| Formula | Space group | Case | Method | Result |
|---|---|---|---|---|
| HfZrRu2 | Fm-3m | (100) surface | r²SCAN | workfunction 3.3 eV |
| HfNb7Mo4 | P-3m1 | - | r²SCAN | room-temperature resistivity 23 μΩ·cm |